Calculated properties

| Crystal | Case | Method | Remark | Number of delocalized host-band carriers per dopant atom |
|---|---|---|---|---|
| GaN (P63mc) with In on 6.25% of the Ga sites (2.7×10²¹ cm⁻³) | periodic array of neutral dopants, at the undoped r2SCAN lattice, no spin-orbit coupling | LAK on r²SCAN geometries | not checked against measurements | 0.00 |